Calculated properties

We ran HSE12 on a (110) surface slab of Ba2Zn (thickness of about 12 Å, with substitution of the outermost Ba by Hf) and found that its work function Φ is 3.50 eV.

When substitutional Bi on the Se site (BiSe) (3-fold site) in KCuZrSe3 [Cmcm, no. 63] (substituted fraction x = 1/18) is calculated with DFT-PBEsol, the ΔE_sub is 2.64 eV.

When a (10-10) surface slab of Mg2Eu (thickness of about 11 Å, with substitution of the outermost Eu by Y) is calculated with DFT-HSE06, the work function Φ is 3.30 eV.

We ran r²SCANh on CaMg2CdTeSe3 [Immm, no. 71] (remark: doubtful: the cell and its end members may not have kept one structure) and found that its CaMg2CdSe4–CaMg2CdTe4 mixing energy (I4/mmm endmembers as reference) is 38.50 meV/atom.

We ran r²SCAN+D3(BJ) on a neutral Xe interstitial in CsSrBr3 [R-3] (30-atom cell, from the pure elements) (remark: doubtful: it includes the strain energy of another functional's geometry) and found that its energy of formation is 0.31 eV.

When Cd3Hg2S4Se [I-4m2] is calculated with PET-MAD-S 1.6+D3(BJ) (machine-learned potential), the lowest optical phonon frequency at Γ (imaginary shown as negative) is 14.60 cm⁻¹.

When Bi2OS2 [C2/m, no. 12] is calculated with SevenNet-l3i5+D3(BJ) (machine-learned potential), the formation energy is -0.72 eV per atom.

When TiRuIrSn [Imm2] is calculated with DFT-r2SCAN, the unit-cell edge length a is 4.228 Å, the b is 4.230 Å, the c-axis lattice parameter is 6.967 Å, the calculated density is 12.26 g cm⁻³, the ⟨dNN⟩ is 2.739 Å and the avg. distance from Ir to its 12 NNs is 2.823 Å.

When Ti3NbAl2C2 [P3m1, no. 156] is calculated with DFT-r2SCAN, the average DOS within approximately ±0.4 eV of the Fermi level is 0.359 states/eV per atom.

When the (010) KTl2Br3 surface [Immm, no. 71] (16.4 Å thick film) is calculated with DFT-HSE06, the computed E_gap is 3.90 eV.

We ran DFT-r2SCAN on Li3AgCu2P2S8 [C2, no. 5] and found that its formation energy is -0.73 eV per atom.

We ran DFT-PBEsol on Zn substituting for Ag in SrAgVO4 [P21/m] (1 in 4) and found that its unit-cell edge length a is 5.578 Å, its b is 6.092 Å, its c-axis lattice parameter is 6.682 Å, its mean dopant–neighbour distance over the 4 closest atoms is 2.005 Å and its relative change in volume per atom is -2.016 %.